According to r2SCAN+rVV10 with HSE06 band edges, Na replacing Al (Na_Al) in Al4Sb3As (P-43m, cubic) (chemically ordered alloy) (remark: such peaks were too low in GaN) has an emission maximum assuming radiative hole capture by a center of charge -2 of 0.60 eV.
According to r2SCAN+rVV10 with HSE06 band edges, Hf replacing Mg (Hf_Mg) in MgZnSe2 (P-4m2, tetragonal) (chemically ordered alloy) (remark: such peaks were too low in GaN) has an emission maximum assuming radiative hole capture by a center of charge +1 of 1.59 eV.
At the r2SCAN+rVV10 with HSE06 band edges level, Ce replacing Mo (Ce_Mo) in 2H-MoSe2 (P6_3/mmc, hexagonal) (remark: such peaks were too low in GaN; not checked against measurements) shows an emission maximum assuming radiative hole capture by a center of charge -2 of 0.68 eV.
At the r2SCAN with HSE06 band edges level, Bi replacing Si (Bi_Si) in zircon-type ZrSiO4 (remark: such peaks were too low in GaN; this method missed its lab check on levels) shows a vertical emission energy for radiative electron capture by the 0 state of 2.67 eV.
At the r2SCAN with HSE06 band edges level, Cu replacing Al (Cu_Al) in yttrium aluminum garnet (Y3Al5O12) (Wyckoff 16a site, 6-fold coordinated by O, mean neighbour distance 1.92 Å) (remark: such peaks were too low in GaN; this method missed its lab check on levels) shows a vertical emission energy for radiative electron capture by the 0 state of 2.20 eV.
According to r2SCAN with HSE06 band edges, Rh replacing Zr (Rh_Zr) in HfZrO4 (P-1, triclinic) (chemically ordered alloy) (remark: such peaks were too low in GaN) has a vertical emission energy for radiative electron capture by the 0 state of 2.64 eV.